Calculated properties

formula; symmetry; method; mean atomic volume [A^3/atom]
MoSTe; R3m; PBE+D3(BJ); 20.0